DFT results

According to DFT-LDA, ordered InTa₀.₅Nb₀.₅O₄ (space group P2, no. 3) has a formation energy of -2.69 eV per atom. At the MACE-MPA-0 (machine-learned potential) level, PdCoSr₆Ba₄ (space group Pmmm, no. 47) shows a formation energy of -0.02 eV per atom. According to DFT-LDA, H₈As₂ClF (space group F4̄3m, no. 216) (remark: doubtful: it includes the strain energy of another functional's geometry) has a formation energy of -0.31 eV per atom. At the MACE-MPA-0 (machine-learned potential) level, pyrochlore bismuth pyrostannate shows a formation energy of -1.66 eV per atom.